Relaxed structures from a DFT study of S on P's site next to interstitial H in GaP (F-43m)

They can include metastable forms and reference structures, such as a clean host or a free molecule. Learned potentials proposed many of the starting structures, and made any amorphous part.

A periodic cell (Ga128HP127S, charge +2), relaxed in HSE06:
257
Lattice="-10.93 10.93 10.93 10.93 -10.93 10.93 10.93 10.93 -10.93" pbc="T T T"
P 12.312 6.83 -6.825
P 9.563 9.579 -6.831
Ga 5.459 5.465 -5.461
Ga 10.916 5.454 -5.453
Ga 8.19 8.189 -5.459
P 6.832 4.101 -4.099
P 12.295 4.098 -4.097
P 4.098 6.834 -4.099
P 9.563 6.833 -4.096
P 6.832 9.565 -4.102
Ga 2.76 16.386 -2.76
Ga 5.467 2.741 -2.731
Ga 10.925 2.731 -2.729
Ga 16.388 2.733 -2.729
Ga 8.194 5.464 -2.729
Ga 13.658 5.463 -2.726
Ga 5.465 8.197 -2.733
Ga 10.927 8.194 -2.723
Ga 2.735 10.927 -2.734
Ga 8.198 10.926 -2.732
Ga 5.471 13.653 -2.743
P 6.834 1.368 -1.367
P 12.294 1.367 -1.366
P 17.755 1.367 -1.363
P 4.101 4.106 -1.369
P 9.562 4.1 -1.366
P 15.026 4.099 -1.364
P 1.37 6.835 -1.363
P 6.831 6.833 -1.368
P 12.295 6.83 -1.363
P 4.1 9.564 -1.368
P 9.563 9.564 -1.365
P 1.366 12.293 -1.366
P 6.832 12.294 -1.368
P 4.095 15.022 -1.368
Ga 5.491 0.029 0.032
Ga 10.933 0.001 0.001
Ga 16.381 0.004 -0.002
Ga 8.202 2.736 0.004
Ga 13.658 2.733 0
Ga 2.725 2.766 -0.004
Ga 5.466 5.473 0.002
Ga 10.928 5.464 0.002
Ga 2.734 8.201 0.001
Ga 8.196 8.197 0
Ga -0.001 10.927 0.001
Ga 5.467 10.925 -0.003
Ga 2.735 13.644 -0.001
Ga -0.03 16.369 0.032
P 6.844 -1.367 1.368
P 12.296 -1.365 1.367
P 17.747 -1.365 1.367
S 1.323 -1.323 1.352
P 4.099 1.39 1.355
P 9.567 1.368 1.366
P 15.024 1.368 1.367
P 1.364 4.113 1.367
P 6.831 4.101 1.363
P 12.295 4.099 1.366
P -1.369 6.836 1.367
P 4.098 6.835 1.365
P 9.561 6.831 1.364
P 1.365 9.564 1.367
P 6.83 9.563 1.364
P 4.1 12.29 1.367
P 1.366 15.015 1.368
Ga 10.934 -2.729 2.735
Ga 16.382 -2.736 2.736
Ga 8.212 0.01 2.741
Ga 13.66 0.002 2.733
Ga 19.103 -0.003 2.731
Ga 10.933 2.734 2.733
Ga 16.39 2.732 2.729
Ga 0.002 2.757 2.731
Ga 5.478 2.753 2.748
Ga 2.735 5.477 2.736
Ga 8.198 5.468 2.732
Ga 13.663 5.464 2.727
Ga -0.002 8.2 2.733
Ga 5.461 8.201 2.729
Ga 10.928 8.197 2.726
Ga -2.735 10.927 2.733
Ga 2.729 10.925 2.735
Ga 8.197 10.927 2.727
Ga -0.01 13.647 2.741
Ga 5.47 13.64 2.736
Ga 5.561 -2.708 2.812
Ga 2.813 0.081 2.799
Ga 2.707 16.299 2.812
Ga -0.081 19.046 2.799
P 6.874 -4.116 4.142
P 12.296 -4.097 4.099
P 17.755 -4.097 4.101
P 4.1 -1.382 4.105
P 9.569 -1.364 4.103
P 15.025 -1.365 4.099
P 1.35 1.366 4.099
P 6.833 1.368 4.099
P 12.296 1.369 4.1
P 17.757 1.368 4.1
P -1.368 4.102 4.1
P 4.096 4.104 4.101
P 9.562 4.097 4.096
P 15.027 4.098 4.096
P -4.099 6.833 4.096
P 1.365 6.835 4.099
P 6.822 6.83 4.091
P 12.294 6.83 4.092
P -1.37 9.564 4.1
P 4.097 9.563 4.099
P 9.561 9.561 4.092
P -4.098 12.297 4.096
P 1.364 12.291 4.103
P 6.836 12.287 4.103
P -1.369 15.026 4.099
P 4.116 14.985 4.142
Ga 8.18 8.203 5.445
Ga 5.471 -5.471 5.487
Ga 10.932 -5.46 5.465
Ga 2.732 -2.733 5.494
Ga 8.226 -2.726 5.492
Ga 13.66 -2.731 5.466
Ga 0.003 -0.003 5.486
Ga 5.475 0.014 5.477
Ga 10.935 0.004 5.468
Ga 16.392 -0.003 5.463
Ga -2.731 2.731 5.463
Ga 2.741 2.739 5.471
Ga 8.202 2.737 5.47
Ga 13.665 2.732 5.463
Ga 0.002 5.468 5.463
Ga 5.465 5.471 5.469
Ga 10.932 5.462 5.453
Ga -2.732 8.194 5.463
Ga 2.73 8.2 5.466
Ga -0.005 10.925 5.468
Ga 5.46 10.928 5.465
Ga 2.725 13.633 5.492
Ga -2.737 13.658 5.47
P 6.836 -6.837 6.842
P 12.299 -6.826 6.83
P 4.101 -4.101 6.839
P 9.578 -4.1 6.846
P 1.366 -1.367 6.842
P 6.832 -1.366 6.833
P 12.297 -1.365 6.832
P -1.367 1.367 6.832
P 4.097 1.366 6.834
P 9.564 1.368 6.833
P 15.027 1.365 6.83
P -4.098 4.098 6.829
P 1.364 4.097 6.828
P 6.829 4.098 6.831
P 12.293 4.101 6.833
P -1.365 6.832 6.83
P 4.095 6.832 6.831
P 9.536 6.819 6.803
P -4.102 9.566 6.833
P 1.364 9.563 6.832
P 6.826 9.56 6.83
P -1.369 12.295 6.833
P 4.1 12.282 6.846
Ga 10.873 8.213 8.125
Ga 10.913 -8.177 8.182
Ga 8.196 -5.458 8.201
Ga 13.661 -5.456 8.196
Ga 5.467 -2.728 8.204
Ga 10.937 -2.727 8.205
Ga 2.736 0.003 8.207
Ga 8.199 0.004 8.201
Ga 0.003 2.731 8.198
Ga 5.466 2.735 8.201
Ga 10.933 2.727 8.2
Ga -2.723 5.459 8.187
Ga 2.733 5.464 8.196
Ga 8.189 5.463 8.199
Ga -5.457 8.17 8.17
Ga 0.003 8.195 8.196
Ga 5.456 8.199 8.196
Ga -2.728 10.927 8.2
Ga 2.727 10.922 8.205
Ga 8.176 10.946 8.182
P 12.217 6.802 9.51
P -6.803 9.642 9.51
P 12.304 -9.546 9.552
P 9.562 -6.825 9.567
P 6.831 -4.097 9.565
P 4.099 -1.366 9.567
P 9.563 -1.365 9.564
P 1.366 1.367 9.565
P 6.83 1.367 9.564
P -1.365 4.098 9.562
P 4.097 4.098 9.562
P 9.561 4.096 9.563
P -4.092 6.835 9.562
P 1.366 6.83 9.562
P 6.823 6.829 9.561
P -1.363 9.563 9.564
P 4.095 9.56 9.567
P 9.545 9.556 9.552
Ga -8.511 8.511 10.529
Ga 10.821 -10.822 10.846
Ga 8.178 -8.179 10.92
Ga 5.461 -5.462 10.928
Ga 10.926 -5.451 10.928
Ga 2.733 -2.734 10.931
Ga 8.196 -2.729 10.93
Ga 0.006 -0.006 10.929
Ga 5.465 0.001 10.932
Ga -2.711 2.711 10.924
Ga 2.732 2.734 10.93
Ga 8.193 2.727 10.934
Ga -5.389 5.389 10.887
Ga 0.004 5.463 10.927
Ga 5.457 5.464 10.932
Ga -2.715 8.194 10.929
Ga 2.728 8.196 10.931
Ga 8.163 8.204 10.926
H -7.48 7.479 11.747
P 9.542 -9.542 12.315
P 6.826 -6.826 12.299
P 4.098 -4.099 12.295
P 1.369 -1.369 12.295
P 6.83 -1.365 12.296
P -1.356 1.356 12.297
P 4.099 1.368 12.294
P 9.561 1.363 12.296
P -4.068 4.067 12.31
P 1.366 4.1 12.294
P 6.828 4.098 12.293
P -1.36 6.83 12.297
P 4.095 6.831 12.295
P 9.539 6.831 12.285
P -6.629 6.628 12.506
Ga 8.198 -5.461 13.659
Ga 5.466 -2.734 13.657
Ga 2.733 0.001 13.655
Ga 0.003 2.732 13.657
Ga 5.461 2.731 13.662
Ga -2.71 5.459 13.666
Ga 2.728 5.469 13.659
Ga 8.177 5.452 13.678
P 4.1 -1.364 15.022
P 1.368 1.368 15.022
P -1.358 4.094 15.033
P 4.1 4.107 15.021
Ga 5.473 -5.474 16.381
Ga 2.729 -2.73 16.372
Ga -0.011 0.011 16.374
Ga 5.467 -0.002 16.383
Ga -2.736 2.735 16.392
Ga 2.726 2.75 16.375
P 4.096 -4.096 17.742
P 1.36 -1.36 17.741
P 4.11 1.394 17.733
P -1.368 1.368 17.758
Ga 2.717 0.056 19.054

A periodic cell (Ga128HP127S), relaxed in HSE06:
257
Lattice="-10.93 10.93 10.93 10.93 -10.93 10.93 10.93 10.93 -10.93" pbc="T T T"
Ga 10.905 8.214 -8.173
P 6.829 6.833 -6.83
P 12.296 6.847 -6.838
P 9.552 9.58 -6.82
P 6.825 12.302 -6.826
Ga 5.464 5.464 -5.464
Ga 10.925 5.473 -5.469
Ga 8.191 8.195 -5.459
P 6.832 4.099 -4.1
P 12.298 4.105 -4.106
P 4.098 6.83 -4.098
P 9.562 6.833 -4.097
P 6.83 9.564 -4.098
Ga 10.932 2.738 -2.738
Ga 16.394 2.734 -2.733
Ga 2.732 5.464 -2.732
Ga 8.196 5.464 -2.732
Ga 13.662 5.466 -2.734
Ga 5.464 8.197 -2.732
Ga 10.929 8.197 -2.729
Ga 8.197 10.928 -2.728
Ga 5.462 13.656 -2.73
P 1.366 1.359 -1.351
P 6.841 1.373 -1.368
P 12.297 1.37 -1.37
P 17.759 1.368 -1.365
P 4.099 4.098 -1.367
P 9.567 4.103 -1.368
P 15.028 4.1 -1.367
P 1.368 6.832 -1.366
P 6.83 6.83 -1.366
P 12.298 6.831 -1.366
P 4.1 9.565 -1.368
P 9.565 9.562 -1.365
P 6.835 12.293 -1.365
P 4.097 15.009 -1.365
Ga 5.481 0.015 0.008
Ga 10.931 0.002 -0.003
Ga 16.391 0.001 -0.001
Ga 2.731 2.74 0.002
Ga 8.203 2.736 -0.003
Ga 13.662 2.734 -0.002
Ga -0.001 5.469 -0.001
Ga 5.464 5.464 0
Ga 10.931 5.466 0
Ga 2.735 8.199 -0.003
Ga 8.196 8.196 0.001
Ga 5.466 10.93 0.001
Ga 2.738 13.65 -0.005
P 17.757 -1.364 1.368
S 1.34 -1.34 1.392
P -1.378 1.378 1.382
P 4.083 1.359 1.366
P 9.564 1.366 1.364
P 15.027 1.365 1.364
P 1.364 4.103 1.368
P 6.825 4.091 1.364
P 12.296 4.098 1.365
P -1.365 6.833 1.364
P 4.099 6.832 1.364
P 9.56 6.828 1.365
P 1.37 9.565 1.362
P 6.832 9.563 1.366
P -1.366 12.296 1.364
P 4.101 12.292 1.371
P 1.368 15.023 1.364
P -1.359 17.777 1.366
Ga 5.481 -2.724 2.747
Ga 10.931 -2.736 2.734
Ga 16.391 -2.733 2.733
Ga 8.2 -0.002 2.73
Ga 13.661 -0.006 2.726
Ga 19.112 0.006 2.738
Ga -0.006 2.748 2.738
Ga 5.457 2.728 2.737
Ga 10.929 2.731 2.731
Ga 16.39 2.733 2.73
Ga 2.733 5.469 2.733
Ga 8.192 5.46 2.73
Ga 13.662 5.464 2.733
Ga 0.006 8.199 2.726
Ga 5.464 8.198 2.731
Ga 10.928 8.194 2.731
Ga -2.731 10.93 2.731
Ga 2.736 10.929 2.734
Ga 8.199 10.929 2.733
Ga 0.002 13.66 2.73
Ga 5.473 13.661 2.731
Ga -2.728 16.403 2.737
Ga 2.724 16.379 2.747
Ga 2.716 0.025 2.757
P 6.841 -4.1 4.106
P 12.297 -4.102 4.102
P 4.083 -1.366 4.092
P 9.564 -1.368 4.099
P 15.027 -1.368 4.098
P 1.35 1.378 4.11
P 6.829 1.364 4.096
P 12.295 1.357 4.089
P -1.372 4.105 4.104
P 4.097 4.101 4.1
P 9.56 4.097 4.095
P 15.027 4.095 4.095
P -4.095 6.833 4.095
P 1.368 6.833 4.098
P 6.827 6.83 4.095
P 12.291 6.829 4.095
P -1.357 9.565 4.089
P 4.102 9.563 4.102
P 9.564 9.562 4.098
P -4.097 12.3 4.095
P 1.368 12.296 4.099
P 6.833 12.292 4.102
P -1.364 15.031 4.096
P 4.1 15.019 4.106
Ga 10.932 -5.47 5.47
Ga 2.731 -2.731 5.472
Ga 8.203 -2.735 5.468
Ga 13.662 -2.734 5.466
Ga -0.006 0.006 5.48
Ga 5.457 0.005 5.461
Ga 10.929 -0.001 5.463
Ga 16.39 -0.002 5.466
Ga -2.74 2.74 5.472
Ga 2.735 2.739 5.471
Ga 8.197 2.731 5.463
Ga 13.659 2.721 5.453
Ga 0.002 5.469 5.466
Ga 5.466 5.466 5.466
Ga 10.931 5.457 5.463
Ga -2.721 8.201 5.453
Ga 2.734 8.198 5.466
Ga 8.194 8.195 5.459
Ga -5.457 10.929 5.463
Ga 0.001 10.931 5.463
Ga 5.47 10.928 5.47
Ga -2.731 13.663 5.463
Ga 2.735 13.657 5.468
P 6.832 -6.832 6.831
P 12.298 -6.839 6.838
P 4.099 -4.099 6.83
P 9.567 -4.1 6.835
P 1.364 -1.364 6.835
P 6.825 -1.368 6.824
P 12.296 -1.367 6.83
P -1.372 1.372 6.837
P 4.097 1.368 6.833
P 9.56 1.362 6.829
P 15.027 1.363 6.827
P -4.104 4.104 6.836
P 1.366 4.1 6.832
P 6.831 4.098 6.83
P 12.295 4.079 6.811
P -1.363 6.833 6.827
P 4.1 6.832 6.832
P 9.557 6.83 6.822
P -4.079 9.565 6.811
P 1.367 9.564 6.831
P 6.839 9.562 6.838
P -1.362 12.3 6.829
P 4.1 12.293 6.835
Ga 10.925 -8.202 8.205
Ga 8.196 -5.464 8.196
Ga 5.464 -2.732 8.196
Ga 10.931 -2.732 8.198
Ga 2.733 0.001 8.201
Ga 8.192 -0.002 8.192
Ga 13.662 0 8.196
Ga 0.002 2.733 8.202
Ga 5.466 2.734 8.198
Ga 10.931 2.731 8.189
Ga -2.726 5.468 8.2
Ga 2.733 5.466 8.198
Ga 8.199 5.464 8.196
Ga 13.659 5.457 8.189
Ga -5.457 8.201 8.189
Ga 0 8.198 8.196
Ga 5.466 8.198 8.198
Ga 10.915 8.206 8.181
Ga -2.731 10.929 8.189
Ga 2.732 10.929 8.198
Ga 8.202 10.935 8.205
Ga -5.464 13.661 8.196
H -6.799 6.799 9.531
P 12.216 6.789 9.521
P -6.789 9.644 9.521
P 9.562 -6.829 9.565
P 6.83 -4.098 9.562
P 4.099 -1.368 9.564
P 9.56 -1.367 9.56
P 1.368 1.365 9.565
P 6.827 1.363 9.562
P 12.291 1.362 9.561
P -1.363 4.095 9.565
P 4.1 4.1 9.564
P 9.557 4.089 9.562
P -4.08 6.833 9.565
P 1.365 6.83 9.562
P 6.832 6.831 9.563
P -1.363 9.569 9.561
P 4.098 9.562 9.564
P 9.571 9.564 9.579
Ga -7.737 7.737 10.469
Ga 10.905 -10.905 10.946
Ga 8.191 -8.191 10.927
Ga 5.464 -5.464 10.929
Ga 2.735 -2.735 10.931
Ga 8.196 -2.732 10.928
Ga 0.006 -0.006 10.932
Ga 5.464 -0.001 10.93
Ga 10.928 -0.001 10.927
Ga -2.721 2.721 10.934
Ga 2.734 2.734 10.93
Ga 8.194 2.727 10.927
Ga 10.915 5.449 10.938
Ga -5.457 5.457 10.933
Ga -0.001 5.464 10.93
Ga 5.466 5.466 10.93
Ga -2.72 8.192 10.924
Ga 2.731 8.195 10.927
Ga 8.19 8.199 10.932
P 6.83 -6.83 12.296
P 4.1 -4.1 12.297
P 1.37 -1.37 12.297
P 6.832 -1.366 12.295
P -1.357 1.357 12.297
P 4.102 1.37 12.295
P -4.079 4.079 12.297
P 1.367 4.098 12.296
P 6.839 4.105 12.294
P -1.363 6.829 12.301
P 4.098 6.831 12.294
P -4.093 9.562 12.294
P 1.365 9.56 12.292
P -6.789 6.789 12.376
Ga 8.197 -5.46 13.66
Ga 5.466 -2.732 13.663
Ga 2.736 0.002 13.661
Ga 0.001 2.731 13.663
Ga 5.47 2.738 13.66
Ga -2.731 5.457 13.661
Ga 2.732 5.466 13.661
P 4.101 -1.361 15.025
P 1.368 1.366 15.028
P -1.363 4.097 15.032
P 4.1 4.103 15.025
Ga 5.462 -5.462 16.388
Ga 2.738 -2.738 16.382
Ga 0.002 -0.002 16.393
Ga -2.731 2.731 16.396
Ga 2.735 2.736 16.389
Ga -5.464 5.464 16.393
P 4.097 -4.097 17.742
P 1.368 -1.368 17.755
P -1.364 1.364 17.763
P 4.1 1.373 17.751
Ga 2.724 0.015 19.111

A periodic cell (Ga128HP127S, charge +2), relaxed in DD-r2SCAN (10.7% exact exchange):
257
Lattice="-10.888 10.888 10.888 10.888 -10.888 10.888 10.888 10.888 -10.888" pbc="T T T"
P 12.264 6.804 -6.799
P 9.527 9.542 -6.804
P 6.802 12.25 -6.803
Ga 5.438 5.443 -5.439
Ga 10.874 5.433 -5.431
Ga 8.159 8.157 -5.437
P 6.806 4.085 -4.082
P 12.249 4.081 -4.08
P 4.082 6.807 -4.083
P 9.527 6.806 -4.08
P 6.807 9.528 -4.086
P 4.082 12.247 -4.084
Ga 5.446 2.73 -2.72
Ga 10.883 2.72 -2.718
Ga 16.325 2.722 -2.718
Ga 8.163 5.442 -2.718
Ga 13.606 5.441 -2.715
Ga 2.721 5.452 -2.723
Ga 5.444 8.165 -2.722
Ga 10.885 8.162 -2.712
Ga 2.724 10.884 -2.723
Ga 8.167 10.884 -2.721
Ga 5.45 13.6 -2.732
Ga 2.749 16.323 -2.749
P 6.808 1.363 -1.362
P 12.247 1.361 -1.36
P 17.687 1.361 -1.357
P 4.085 4.09 -1.363
P 9.526 4.084 -1.36
P 14.969 4.083 -1.359
P 1.365 6.808 -1.357
P 6.805 6.806 -1.362
P 12.248 6.804 -1.358
P 4.085 9.526 -1.362
P 9.526 9.526 -1.359
P 1.361 12.245 -1.361
P 6.806 12.247 -1.362
P 4.079 14.963 -1.363
Ga 5.47 0.028 0.031
Ga 10.891 0 0.002
Ga 16.319 0.003 -0.001
Ga 8.171 2.725 0.004
Ga 13.606 2.722 0
Ga 2.716 2.755 -0.003
Ga 10.887 5.443 0.003
Ga 5.445 5.451 0.002
Ga 2.724 8.169 0.002
Ga 8.165 8.165 0.001
Ga -0.001 10.884 0.002
Ga 5.446 10.883 -0.003
Ga 2.725 13.592 0
Ga -0.029 16.305 0.031
S 1.319 -1.32 1.348
P 6.818 -1.362 1.363
P 12.249 -1.36 1.362
P 17.679 -1.36 1.363
P -1.382 1.381 1.381
P 4.083 1.383 1.35
P 9.53 1.362 1.361
P 14.966 1.362 1.362
P 1.359 4.096 1.363
P 6.805 4.085 1.359
P 12.248 4.083 1.361
P -1.363 6.809 1.362
P 4.083 6.808 1.36
P 9.525 6.804 1.36
P 1.36 9.526 1.362
P 6.804 9.526 1.36
P -1.363 12.245 1.361
P 4.084 12.242 1.363
P 1.361 14.957 1.363
Ga 10.893 -2.719 2.725
Ga 16.32 -2.726 2.726
Ga 8.181 0.009 2.731
Ga 13.608 0.001 2.723
Ga 19.03 -0.003 2.721
Ga 0.002 2.745 2.721
Ga 5.457 2.741 2.738
Ga 10.891 2.723 2.723
Ga 16.328 2.721 2.719
Ga 8.167 5.447 2.723
Ga 13.611 5.442 2.717
Ga 2.725 5.456 2.726
Ga -0.002 8.168 2.723
Ga 5.441 8.169 2.719
Ga 10.887 8.165 2.716
Ga -2.724 10.884 2.723
Ga 2.719 10.883 2.725
Ga 8.166 10.884 2.717
Ga -0.01 13.594 2.731
Ga 5.449 13.587 2.726
Ga 5.539 -2.697 2.801
Ga 2.802 0.079 2.788
Ga 2.697 16.237 2.801
Ga -0.08 18.974 2.788
P 6.847 -4.1 4.126
P 12.25 -4.082 4.084
P 17.688 -4.082 4.085
P 4.084 -1.377 4.09
P 9.532 -1.36 4.088
P 14.967 -1.36 4.084
P 1.346 1.36 4.084
P 6.807 1.362 4.084
P 12.249 1.364 4.085
P -1.363 4.086 4.085
P 4.081 4.088 4.085
P 9.526 4.081 4.081
P 14.969 4.082 4.081
P -4.083 6.806 4.081
P 1.36 6.808 4.084
P 6.797 6.803 4.076
P 12.247 6.803 4.077
P -1.364 9.526 4.085
P 4.081 9.526 4.084
P 9.525 9.524 4.077
P -4.082 12.25 4.081
P 1.359 12.243 4.088
P 6.81 12.24 4.088
P 4.1 14.928 4.126
P -1.363 14.968 4.084
Ga 10.89 -5.44 5.445
Ga 13.608 -2.721 5.445
Ga 10.893 0.004 5.448
Ga 16.329 -0.003 5.443
Ga -2.72 2.72 5.442
Ga 8.17 2.726 5.449
Ga 13.613 2.721 5.443
Ga 0.003 5.446 5.443
Ga 5.444 5.449 5.449
Ga 10.89 5.441 5.433
Ga -2.721 8.162 5.443
Ga 2.72 8.167 5.445
Ga 8.15 8.171 5.426
Ga -0.004 10.882 5.448
Ga 5.439 10.885 5.445
Ga -2.726 13.605 5.449
Ga 5.45 -5.451 5.467
Ga 2.722 -2.723 5.474
Ga 8.195 -2.715 5.472
Ga 0.003 -0.004 5.465
Ga 5.454 0.013 5.457
Ga 2.731 2.728 5.451
Ga 2.715 13.58 5.472
P 6.81 -6.811 6.816
P 12.252 -6.801 6.804
P 4.085 -4.086 6.813
P 9.541 -4.085 6.82
P 1.361 -1.362 6.816
P 6.806 -1.361 6.808
P 12.25 -1.36 6.807
P -1.362 1.361 6.806
P 4.081 1.361 6.808
P 9.528 1.362 6.807
P -4.082 4.082 6.803
P 1.359 4.081 6.802
P 6.803 4.082 6.806
P 12.246 4.085 6.807
P -1.36 6.805 6.804
P 4.08 6.805 6.805
P 9.501 6.793 6.778
P -4.086 9.529 6.807
P 1.359 9.526 6.807
P 6.8 9.523 6.804
P -1.363 12.248 6.807
P 4.084 12.234 6.82
Ga -5.435 8.138 8.139
Ga 10.834 8.181 8.096
Ga 10.872 -8.146 8.151
Ga 8.165 -5.438 8.17
Ga 5.446 -2.718 8.173
Ga 10.895 -2.717 8.174
Ga 2.726 0.002 8.176
Ga 8.167 0.004 8.17
Ga 0.004 2.721 8.167
Ga 5.445 2.724 8.17
Ga 10.891 2.716 8.169
Ga -2.713 5.437 8.156
Ga 2.723 5.443 8.166
Ga 8.158 5.441 8.168
Ga 0.003 8.163 8.166
Ga 5.435 8.167 8.165
Ga -2.717 10.884 8.169
Ga 2.717 10.88 8.174
Ga 8.145 10.903 8.151
P 12.257 -9.51 9.517
P 9.526 -6.799 9.531
P 6.805 -4.081 9.529
P 4.084 -1.361 9.53
P 9.526 -1.36 9.528
P 1.361 1.361 9.529
P 6.804 1.361 9.528
P -1.359 4.081 9.526
P 4.081 4.082 9.526
P 9.525 4.079 9.527
P -4.076 6.808 9.525
P 1.361 6.803 9.526
P 6.798 6.802 9.525
P 12.173 6.776 9.476
P -1.357 9.526 9.527
P 4.079 9.522 9.531
P 9.509 9.519 9.517
P -6.776 9.602 9.476
Ga -8.468 8.468 10.498
Ga 10.781 -10.781 10.805
Ga -5.371 5.37 10.845
Ga 8.148 -8.148 10.879
Ga 5.441 -5.441 10.886
Ga 10.884 -5.431 10.887
Ga 2.723 -2.724 10.889
Ga 8.165 -2.719 10.888
Ga 0.006 -0.006 10.887
Ga 5.444 0.001 10.891
Ga -2.701 2.701 10.883
Ga 2.722 2.723 10.889
Ga 8.162 2.716 10.892
Ga 0.004 5.441 10.885
Ga 5.437 5.442 10.89
Ga -2.704 8.163 10.888
Ga 2.718 8.164 10.89
Ga 8.133 8.172 10.885
H -7.46 7.459 11.707
P 4.083 -4.084 12.249
P 1.364 -1.364 12.249
P 6.804 -1.36 12.249
P 4.083 1.362 12.248
P 1.361 4.083 12.248
P 6.802 4.082 12.247
P 4.08 6.805 12.248
P 9.504 6.804 12.238
P 6.8 -6.8 12.252
P -1.352 1.351 12.25
P -4.054 4.053 12.263
P -1.355 6.803 12.251
P -6.606 6.605 12.457
Ga 8.167 -5.441 13.607
Ga 5.445 -2.724 13.605
Ga 2.722 0.001 13.604
Ga 0.003 2.721 13.605
Ga 5.441 2.72 13.611
Ga -2.7 5.438 13.614
Ga 2.718 5.447 13.607
Ga 8.146 5.431 13.626
P 4.084 -1.36 14.965
P 1.363 1.363 14.965
P -1.352 4.077 14.976
P 4.084 4.091 14.964
Ga 5.452 -5.453 16.319
Ga 2.719 -2.72 16.31
Ga -0.011 0.01 16.312
Ga 5.447 -0.003 16.321
Ga -2.725 2.724 16.329
Ga 2.716 2.738 16.314
P 4.081 -4.081 17.675
P 1.355 -1.356 17.673
P -1.363 1.362 17.69
P 4.094 1.387 17.666
Ga 2.706 0.054 18.984
